{"formula": "zinc blende InAs", "case": "Si_In center, charge +1, defect conc. 1E20 cm-3, w/o free-carrier scattering", "xc": "PBEsol (partly with r2SCAN force constants) + T-matrix and Boltzmann transport", "remark": "the same calculation in r2SCAN missed its lab check on dopants that give free carriers; the defect's scattering is probably a little low; the host's gap nearly or wholly closes in this functional", "lattice thermal conductivity κL at 300 K for a boundary mean free path of 20 nm [W m⁻¹ K⁻¹]": 2.65, "lattice thermal conductivity κL at 300 K for a boundary mean free path of 100 nm [W m⁻¹ K⁻¹]": 5.22, "lattice thermal conductivity κL at 300 K for a boundary mean free path of 1000 nm [W m⁻¹ K⁻¹]": 9.87}
{"formula": "4H-SiC", "sg": "P63mc", "case": "Cr on C's site, 4H polytype, quasi-cubic (k) C site, charge +1, 3 unpaired electrons, Cr relaxed off the site, like an interstitial beside a vacancy, no free-carrier scattering, 1e20 defects/cm³, averaged over directions", "xc": "PBEsol (partly with r2SCAN force constants) + T-matrix and Boltzmann transport", "remark": "the same calculation in r2SCAN missed its lab check on dopants that give free carriers; leaves out scattering by the defect's spin or reorientation; from a small supercell, whose images affect the defect strongly", "lattice thermal conductivity at 300 K with defect scattering from the mass difference only [W m⁻¹ K⁻¹]": 241}
{"formula": "2H-AlN", "case": "Cd_Al center, q = -1, defect density 1×10²⁰ cm⁻³, without phonon-carrier scattering, orientational average", "xc": "r2SCAN + T-matrix and Boltzmann transport", "remark": "this method missed its lab check on dopants that give free carriers", "lattice thermal conductivity at 300 K with defect scattering from the mass difference only [W m⁻¹ K⁻¹]": 145}
{"formula": "rock salt MgO", "case": "Pt_Mg center, charge +2, defect conc. 1E20 cm-3, w/o free-carrier scattering", "xc": "r2SCAN + T-matrix and Boltzmann transport", "remark": "this method missed its lab check on dopants that give free carriers; the defect's scattering is probably a little low", "phonon thermal conductivity at 300 K with defect-induced force-constant changes but no mass difference [W m⁻¹ K⁻¹]": 48.2}
{"formula": "zinc blende GaP", "case": "Zr_Ga center, defects of charge +1, ignoring scattering from mobile carriers", "xc": "r2SCAN + T-matrix and Boltzmann transport", "remark": "this method missed its lab check on dopants that give free carriers; the defect's scattering is probably a little low", "phonon thermal conductivity at 300 K and a defect density of 1 × 10¹⁷ cm⁻³ [W m⁻¹ K⁻¹]": 103, "lattice component of the thermal conductivity at 300 K with 1 × 10¹⁸ defects per cm³ [W m⁻¹ K⁻¹]": 98.7, "lattice thermal conductivity at 300 K for a defect concentration of 1 × 10¹⁹ cm⁻³ [W m⁻¹ K⁻¹]": 74.9, "lattice thermal conductivity at 300 K for a defect concentration of 1 × 10²⁰ cm⁻³ [W m⁻¹ K⁻¹]": 38.6, "κ_lat(300 K) at a defect concentration of 1×10²¹ cm⁻³ [W m⁻¹ K⁻¹]": 16.0}
{"formula": "ZnInGaO4", "sg": "R3m", "case": "Fe on Ga's site, ordered model, neutral, 5 unpaired electrons, 1e20 defects/cm³, averaged over directions", "xc": "r2SCAN + T-matrix and Boltzmann transport", "remark": "this method missed its lab check; leaves out scattering by the defect's spin or reorientation; the real, disordered material conducts heat much less well", "lattice thermal conductivity at 300 K with defect scattering from the mass difference only [W m⁻¹ K⁻¹]": 24.7, "phonon thermal conductivity at 300 K with defect-induced force-constant changes but no mass difference [W m⁻¹ K⁻¹]": 24.6}
{"formula": "sapphire (Al2O3)", "case": "La_Al center, neutral charge state, relaxed off-site La, defect density 1e20 cm^-3, orientation-averaged", "xc": "r2SCAN + T-matrix and Boltzmann transport", "remark": "this method missed its lab check; may not be converged in the phonon mesh", "lattice thermal conductivity at 300 K with defect scattering from the mass difference only [W m⁻¹ K⁻¹]": 29.3, "phonon thermal conductivity at 300 K with defect-induced force-constant changes but no mass difference [W m⁻¹ K⁻¹]": 32.3}
{"formula": "wurtzite ZnO", "sg": "P63mc", "case": "Sb on Zn's site, charge +3, no free-carrier scattering, averaged over directions", "xc": "r2SCAN + T-matrix and Boltzmann transport", "remark": "this method missed its lab check on dopants that give free carriers; the defect's scattering is probably a little low; the change in the bonds probably reaches beyond the atoms calculated", "phonon thermal conductivity at 300 K and a defect density of 1 × 10¹⁷ cm⁻³ [W m⁻¹ K⁻¹]": 48.0, "lattice component of the thermal conductivity at 300 K with 1 × 10¹⁸ defects per cm³ [W m⁻¹ K⁻¹]": 46.9, "lattice thermal conductivity at 300 K for a defect concentration of 1 × 10¹⁹ cm⁻³ [W m⁻¹ K⁻¹]": 40.8, "lattice thermal conductivity at 300 K for a defect concentration of 1 × 10²⁰ cm⁻³ [W m⁻¹ K⁻¹]": 22.9, "κ_lat(300 K) at a defect concentration of 1×10²¹ cm⁻³ [W m⁻¹ K⁻¹]": 8.00}
{"formula": "zinc blende GeSi", "case": "Ga_Ge center, ordered model, q = -1, n_def = 1×10²⁰ cm⁻³, without phonon-carrier scattering", "xc": "PBEsol (partly with r2SCAN force constants) + T-matrix and Boltzmann transport", "remark": "the same calculation in r2SCAN missed its lab check on dopants that give free carriers; the real, disordered material conducts heat much less well", "lattice thermal conductivity κL at 300 K for a boundary mean free path of 20 nm [W m⁻¹ K⁻¹]": 9.26, "lattice thermal conductivity κL at 300 K for a boundary mean free path of 100 nm [W m⁻¹ K⁻¹]": 23.7, "lattice thermal conductivity κL at 300 K for a boundary mean free path of 1000 nm [W m⁻¹ K⁻¹]": 54.2}
{"formula": "zinc blende BN", "case": "Na_B center, defect charge +1, spin moment 3 μB, phonon-electron scattering not included", "xc": "HSE06 (partly with r2SCAN force constants) + T-matrix and Boltzmann transport", "remark": "the same calculation in r2SCAN missed its lab check on dopants that give free carriers; the defect's scattering is probably a little low; leaves out scattering by the defect's spin or reorientation; from a small supercell, whose images affect the defect strongly", "phonon thermal conductivity at 300 K and a defect density of 1 × 10¹⁷ cm⁻³ [W m⁻¹ K⁻¹]": 900, "lattice component of the thermal conductivity at 300 K with 1 × 10¹⁸ defects per cm³ [W m⁻¹ K⁻¹]": 866, "lattice thermal conductivity at 300 K for a defect concentration of 1 × 10¹⁹ cm⁻³ [W m⁻¹ K⁻¹]": 716, "lattice thermal conductivity at 300 K for a defect concentration of 1 × 10²⁰ cm⁻³ [W m⁻¹ K⁻¹]": 358, "κ_lat(300 K) at a defect concentration of 1×10²¹ cm⁻³ [W m⁻¹ K⁻¹]": 100}
{"formula": "β-Si3N4", "case": "Sb_Si center, Sb relaxed into a vacancy–Sb_i-like complex with q = -1, phonon–electron scattering omitted, directional avg.", "xc": "r2SCAN + T-matrix and Boltzmann transport", "remark": "this method missed its lab check on dopants that give free carriers; the defect's scattering is probably a little low; this method makes the pure crystal's conductivity far too high", "phonon thermal conductivity at 300 K and a defect density of 1 × 10¹⁷ cm⁻³ [W m⁻¹ K⁻¹]": 204, "lattice component of the thermal conductivity at 300 K with 1 × 10¹⁸ defects per cm³ [W m⁻¹ K⁻¹]": 195, "lattice thermal conductivity at 300 K for a defect concentration of 1 × 10¹⁹ cm⁻³ [W m⁻¹ K⁻¹]": 149, "lattice thermal conductivity at 300 K for a defect concentration of 1 × 10²⁰ cm⁻³ [W m⁻¹ K⁻¹]": 64.2}
{"formula": "diamond cubic Si", "case": "Zr_Si center, neutral charge state, relaxed off-site Zr, defect density 1e20 cm^-3", "xc": "HSE06 (partly with r2SCAN force constants) + T-matrix and Boltzmann transport", "remark": "the same calculation in r2SCAN missed its lab check; from a small supercell, whose images affect the defect strongly", "lattice thermal conductivity at 300 K with defect scattering from the mass difference only [W m⁻¹ K⁻¹]": 94.6, "phonon thermal conductivity at 300 K with defect-induced force-constant changes but no mass difference [W m⁻¹ K⁻¹]": 81.9}
{"formula": "zinc-blende gallium(III) arsenide", "sg": "F-43m", "case": "bromine dopant on an arsenic site, charge +2, no free-carrier scattering, 1e20 defects/cm³", "xc": "r2SCAN + T-matrix and Boltzmann transport", "remark": "this method missed its lab check on dopants that give free carriers; the defect's scattering is probably a little low", "phonon thermal conductivity at 300 K with defect-induced force-constant changes but no mass difference [W m⁻¹ K⁻¹]": 24.5}
{"formula": "cubic diamond (C)", "case": "Ca_C center, charge -2, defect conc. 1E20 cm-3, w/o free-carrier scattering", "xc": "r2SCAN + T-matrix and Boltzmann transport", "remark": "this method missed its lab check on dopants that give free carriers", "lattice thermal conductivity κL at 300 K for a boundary mean free path of 20 nm [W m⁻¹ K⁻¹]": 60.0, "lattice thermal conductivity κL at 300 K for a boundary mean free path of 100 nm [W m⁻¹ K⁻¹]": 156, "lattice thermal conductivity κL at 300 K for a boundary mean free path of 1000 nm [W m⁻¹ K⁻¹]": 289}
{"formula": "wurtzite GaN", "sg": "P6_3mc", "case": "Mg_Ga center, q = -1, defect density 1×10²⁰ cm⁻³, without phonon-carrier scattering, orientational average", "xc": "r2SCAN + T-matrix and Boltzmann transport", "remark": "this method missed its lab check on dopants that give free carriers", "lattice thermal conductivity at 300 K with defect scattering from the mass difference only [W m⁻¹ K⁻¹]": 174}
{"formula": "alpha-BeO", "case": "B_Be center, q = -1, B relaxed off-site, no electron–phonon scattering, defect density 1e20 cm⁻³, isotropic average", "xc": "r2SCAN + T-matrix and Boltzmann transport", "remark": "this method missed its lab check on dopants that give free carriers", "lattice thermal conductivity at 300 K with defect scattering from the mass difference only [W m⁻¹ K⁻¹]": 350}
{"formula": "B3 AlAs", "case": "N_As center, with 1 × 10²⁰ cm⁻³ of charge-neutral defects", "xc": "r2SCAN + T-matrix and Boltzmann transport", "remark": "this method missed its lab check", "lattice thermal conductivity at 300 K with defect scattering from the mass difference only [W m⁻¹ K⁻¹]": 59.2, "phonon thermal conductivity at 300 K with defect-induced force-constant changes but no mass difference [W m⁻¹ K⁻¹]": 56.5}
{"formula": "zinc-blende InP", "sg": "F-43m", "case": "Au on In's site, charge -2, no free-carrier scattering, 1e20 defects/cm³", "xc": "r2SCAN + T-matrix and Boltzmann transport", "remark": "this method missed its lab check on dopants that give free carriers; the defect's scattering is probably a little low", "phonon thermal conductivity at 300 K with defect-induced force-constant changes but no mass difference [W m⁻¹ K⁻¹]": 27.4}
{"formula": "AlSb", "sg": "F-43m", "case": "Al vacancy, defects of charge -3, ignoring scattering from mobile carriers", "xc": "HSE06 (partly with r2SCAN force constants) + T-matrix and Boltzmann transport", "remark": "the same calculation in r2SCAN missed its lab check on dopants that give free carriers; the defect's scattering is probably a little low; the change in the bonds probably reaches beyond the atoms calculated; from a small supercell, whose images affect the defect strongly; a lower structure may have been missed; this charge state may not be the stable one", "phonon thermal conductivity at 300 K and a defect density of 1 × 10¹⁷ cm⁻³ [W m⁻¹ K⁻¹]": 68.0, "lattice component of the thermal conductivity at 300 K with 1 × 10¹⁸ defects per cm³ [W m⁻¹ K⁻¹]": 63.8, "lattice thermal conductivity at 300 K for a defect concentration of 1 × 10¹⁹ cm⁻³ [W m⁻¹ K⁻¹]": 45.1, "lattice thermal conductivity at 300 K for a defect concentration of 1 × 10²⁰ cm⁻³ [W m⁻¹ K⁻¹]": 18.7, "κ_lat(300 K) at a defect concentration of 1×10²¹ cm⁻³ [W m⁻¹ K⁻¹]": 6.27}
{"formula": "cubic BAs", "case": "Sn_As center, charge -1, defect conc. 1E20 cm-3, w/o free-carrier scattering", "xc": "r2SCAN + T-matrix and Boltzmann transport", "remark": "this method missed its lab check on dopants that give free carriers", "lattice thermal conductivity κL at 300 K for a boundary mean free path of 20 nm [W m⁻¹ K⁻¹]": 19.9, "lattice thermal conductivity κL at 300 K for a boundary mean free path of 100 nm [W m⁻¹ K⁻¹]": 56.8, "lattice thermal conductivity κL at 300 K for a boundary mean free path of 1000 nm [W m⁻¹ K⁻¹]": 119}
{"formula": "zinc-blende ZnSe", "sg": "F-43m", "case": "B on Zn's site, charge +1, no free-carrier scattering, 1e20 defects/cm³", "xc": "PBEsol (partly with r2SCAN force constants) + T-matrix and Boltzmann transport", "remark": "the same calculation in r2SCAN missed its lab check on dopants that give free carriers; the defect's scattering is probably a little low", "lattice thermal conductivity κL at 300 K for a boundary mean free path of 20 nm [W m⁻¹ K⁻¹]": 3.27, "lattice thermal conductivity κL at 300 K for a boundary mean free path of 100 nm [W m⁻¹ K⁻¹]": 6.23, "lattice thermal conductivity κL at 300 K for a boundary mean free path of 1000 nm [W m⁻¹ K⁻¹]": 10.9}
{"formula": "α-Ge", "case": "B_Ge center, defects of charge -1, ignoring scattering from mobile carriers", "xc": "r2SCAN + T-matrix and Boltzmann transport", "remark": "this method missed its lab check on dopants that give free carriers", "phonon thermal conductivity at 300 K and a defect density of 1 × 10¹⁷ cm⁻³ [W m⁻¹ K⁻¹]": 60.4, "lattice component of the thermal conductivity at 300 K with 1 × 10¹⁸ defects per cm³ [W m⁻¹ K⁻¹]": 60.1, "lattice thermal conductivity at 300 K for a defect concentration of 1 × 10¹⁹ cm⁻³ [W m⁻¹ K⁻¹]": 58.2, "lattice thermal conductivity at 300 K for a defect concentration of 1 × 10²⁰ cm⁻³ [W m⁻¹ K⁻¹]": 47.6, "κ_lat(300 K) at a defect concentration of 1×10²¹ cm⁻³ [W m⁻¹ K⁻¹]": 26.4}